Simulation summary

We ran r2SCAN on an In atom (bonded to 6 O; 3.06 Å from the defect) at an O vacancy holding one H (charge +1; as H on metal; the missing O was bonded to 1 In, 1 Ga and 1 Zn; nearest metals Ga at 2.0 Å, In at 2.1 Å, Zn at 2.7 Å, In at 3.1 Å and Ga at 3.4 Å) in amorphous InGaZnO4 (cooled at 270 K/ps) (remark: not checked against measurements; a learned potential made the glass; without the cell's charged background, about 0.2 eV higher per unit of positive charge; with the core hole its sign may differ) and found that its initial-state In 1s binding-energy shift (relative to its element's mean in the defect-free film) is 0.07 eV and its initial-state In 1s binding-energy shift (relative to the same atom without the defect) is 0.06 eV.